DFT results

r2SCAN-L run on Ti₂Sb (#194) (remark: doubtful: it includes the strain energy of another functional's geometry) finished: energy of formation = -0.35 eV/atom